DFT results

Task: estimate the r2SCAN+rVV10 result for In2GeSe (I-42d).
Answer: bulk modulus 51 GPa

Task: estimate the r2SCAN meta-GGA result for Sc2Hf5N8 (Immm).
Answer: bulk modulus 242 GPa